formula	space group	case	theory	remark	result
Sc₂In₃GaN₆	No. 8	(001) in-plane biaxial strain of -2.4%	PET-MAD-S 1.6 (machine-learned potential)	-	E_strain 14.83 meV atom⁻¹; mean in-plane stress (negative in compression) -8.578 GPa
Al₄PAs₂Sb	No. 6	+1.6% uniaxial strain parallel to [001]	GFN1-xTB (tight binding)	-	E_strain 1.321 meV atom⁻¹; applied uniaxial stress (σ > 0 for tension) 1.167 GPa
SnGe2O6	C2	+1.2% biaxial strain in the (001) plane	GGA-PBE	-	E_strain 0.412 meV atom⁻¹; mean in-plane stress (negative in compression) 0.611 GPa
2H-GaAs	-	(101̄0) in-plane biaxial strain of +1%	GGA-PBEsol	-	E_strain 2.094 meV atom⁻¹; mean in-plane stress (negative in compression) 1.461 GPa
GeSi₅	No. 12	(100) in-plane biaxial strain of +3.6%	Tersoff (force field)	-	E_strain 27.60 meV atom⁻¹; mean in-plane stress (negative in compression) 5.753 GPa
ScCu₂InO₄	No. 12	(010) in-plane biaxial strain of -4.5%	GGA-PBEsol	-	E_strain 53.36 meV atom⁻¹; mean in-plane stress (negative in compression) -14.36 GPa
Cs₄ClBr₃	No. 65	(001) in-plane biaxial strain of -1%	GGA-PBE	-	E_strain 0.860 meV atom⁻¹; mean in-plane stress (negative in compression) -0.324 GPa
GaInAsSb	No. 156	+1.5% biaxial (0001) strain at constant perpendicular cell length	PET-OMAD-S (machine-learned potential)	-	E_strain 4.384 meV atom⁻¹; mean in-plane stress (negative in compression) 1.611 GPa
BaCaTi₂O₆	No. 123	under uniaxial strain of +2% in the [001] direction, other dimensions fixed	GGA-PBEsol	-	E_strain 4.757 meV atom⁻¹; applied uniaxial stress (σ > 0 for tension) 6.198 GPa
TiSi₂C₃	No. 119	(001) in-plane biaxial strain of +2%	DFT-LDA	-	E_strain 8.703 meV atom⁻¹; mean in-plane stress (negative in compression) 6.482 GPa
Nb2AsP	Pc	-2.25% biaxial strain in the (001) plane	GGA-PBE	-	E_strain 18.35 meV atom⁻¹; mean in-plane stress (negative in compression) -7.715 GPa
Ta₃NbC₄	No. 12	-0.8% uniaxial strain parallel to [010]	PET-OMat-S (machine-learned potential)	-	E_strain 0.833 meV atom⁻¹; applied uniaxial stress (σ > 0 for tension) -3.115 GPa
tetragonal PbTiO₃	No. 99	+2.4% uniaxial strain parallel to [001]	GGA-PBEsol	doubtful: it relaxed to a cell whose proportions differ from the given one's by over 8%	E_strain 0.232 meV atom⁻¹; applied uniaxial stress (σ > 0 for tension) 0.265 GPa
NbSbO₅	No. 9	(001) in-plane biaxial strain of -2.4%	MACE-MPA-0 (machine-learned potential)	-	E_strain 10.20 meV atom⁻¹; mean in-plane stress (negative in compression) -5.632 GPa
ScIn₇N₈	No. 12	-2% uniaxial strain parallel to [001]	PET-OMat-S (machine-learned potential)	-	E_strain 3.838 meV atom⁻¹; applied uniaxial stress (σ > 0 for tension) -4.923 GPa
In4Al4As7Sb	Pm	-1% biaxial strain in the (001) plane	GGA-PBE	-	E_strain 1.408 meV atom⁻¹; mean in-plane stress (negative in compression) -0.842 GPa
Rb₆ClBr₅	No. 12	(100) in-plane biaxial strain of -0.5%	MACE-MPA-0 (machine-learned potential)	-	E_strain 0.191 meV atom⁻¹; mean in-plane stress (negative in compression) -0.172 GPa
Sn₂Ge₂STe₃	No. 8	+2% biaxial (010) strain at constant perpendicular cell length	PET-MAD-S 1.6 (machine-learned potential)	-	E_strain 4.604 meV atom⁻¹; mean in-plane stress (negative in compression) 1.218 GPa
Ti₂W₅	No. 69	+2% uniaxial strain parallel to [100]	EAM (force field)	-	E_strain 5.636 meV atom⁻¹; applied uniaxial stress (σ > 0 for tension) 5.468 GPa
orthorhombic NiGe	-	-0.75% uniaxial strain parallel to [100]	PET-OMat-S (machine-learned potential)	-	E_strain 0.139 meV atom⁻¹; applied uniaxial stress (σ > 0 for tension) -0.436 GPa
ScAlN2	Cm	+3% uniaxial strain along [001]	r²SCAN	-	E_strain 2.217 meV atom⁻¹; applied uniaxial stress (σ > 0 for tension) 2.379 GPa
Ti₃Nb₂N₅	No. 71	(001) in-plane biaxial strain of +1%	r²SCAN	doubtful	E_strain 3.108 meV atom⁻¹
In₂CrO₆	No. 162	+3% uniaxial strain parallel to [0001]	MACE-MPA-0+D3(BJ) (machine-learned potential)	-	E_strain 4.807 meV atom⁻¹; applied uniaxial stress (σ > 0 for tension) 4.354 GPa
CoPd	P-6m2	+1.5% uniaxial strain along [0001]	MACE-MPA-0 (machine-learned potential)	-	E_strain 2.567 meV atom⁻¹; applied uniaxial stress (σ > 0 for tension) 4.046 GPa
TiNb₃C₂N₂	No. 160	+1.5% uniaxial strain parallel to [112̄0]	PET-OMat-S (machine-learned potential)	-	E_strain 2.707 meV atom⁻¹; applied uniaxial stress (σ > 0 for tension) 5.253 GPa
Cd₃ZnTe₂Se₂	No. 6	(001) in-plane biaxial strain of -1.5%	PET-OMat-S (machine-learned potential)	-	E_strain 2.983 meV atom⁻¹; mean in-plane stress (negative in compression) -1.012 GPa
Cd4HgTe5	I-4	+2% biaxial strain in the (001) plane	r2SCAN+rVV10	-	E_strain 3.109 meV atom⁻¹; mean in-plane stress (negative in compression) 0.707 GPa
NaCl-type ZrAs	-	(001) in-plane biaxial strain of +0.5%	PET-OMAD-S (machine-learned potential)	-	E_strain 0.954 meV atom⁻¹; mean in-plane stress (negative in compression) 1.552 GPa
GeSi₂O₆	No. 5	(001) in-plane biaxial strain of -0.5%	CHGNet 0.3.0+D3(BJ) (machine-learned potential)	-	E_strain 0.099 meV atom⁻¹; mean in-plane stress (negative in compression) -0.237 GPa
Cd₂ZnS₂Se	No. 119	(001) in-plane biaxial strain of +0.5%	GGA-PBEsol	-	E_strain 0.134 meV atom⁻¹; mean in-plane stress (negative in compression) 0.274 GPa
HfZr3O8	P-4m2	-0.75% biaxial strain in the (001) plane	PET-OMat-S (machine-learned potential)	-	E_strain 2.213 meV atom⁻¹; mean in-plane stress (negative in compression) -4.156 GPa
Cd2PI	P3m1	+1% uniaxial strain along [11-20]	MACE-MPA-0 (machine-learned potential)	-	E_strain 0.279 meV atom⁻¹; applied uniaxial stress (σ > 0 for tension) 0.284 GPa